[DFT (PBE)] ordered Sn0.5Ge0.25Si0.25O2 (C2), (001) plane strained biaxially by -1.5% (remark: doubtful): hole eff. mass (directional harmonic avg.) = 4.088 mₑ
[optB88-vdW] SnHfO3 (R-3), (0001) plane strained biaxially by -1.5%: hole eff. mass (directional harmonic avg.) = 0.585 mₑ, E_strain = 5.035 meV/atom, average of the two in-plane principal stresses (tension taken as positive) = -3.092 GPa
[DFT (PBEsol)] Cu2ScGaO4 (P-3m1) (remark: doubtful): hole eff. mass (directional harmonic avg.) = 1.044 mₑ, elastic stiffness c11 = 215.5 GPa, elastic stiffness c12 = 80.66 GPa, elastic stiffness c13 = 108.9 GPa, elastic stiffness c33 = 440.5 GPa, VRH Poisson's ratio = 0.353
[DFT (PBEsol)] In2GeSiO7 (Cm), (001) plane strained biaxially by -2.25%: hole eff. mass (directional harmonic avg.) = 1.868 mₑ, E_strain = 6.603 meV/atom, average of the two in-plane principal stresses (tension taken as positive) = -3.611 GPa
[rev-vdW-DF2] ordered GeS0.25Se0.5Te0.25 (Pm): hole eff. mass (directional harmonic avg.) = 0.525 mₑ
[DFT (PBE)] ordered In4Ge0.5Si0.5O8 (P-1), at 2 GPa (remark: doubtful): hole eff. mass (directional harmonic avg.) = 4.828 mₑ
[r2SCAN meta-GGA] BaTe2 (I4/mcm), -1% biaxial strain in the (001) plane: hole eff. mass (directional harmonic avg.) = 0.398 mₑ, E_strain = 1.744 meV/atom, average of the two in-plane principal stresses (tension taken as positive) = -0.666 GPa
[r2SCAN meta-GGA] Sr2OCl2 (Cmmm), at 6 GPa (remark: doubtful): hole eff. mass (directional harmonic avg.) = 1.984 mₑ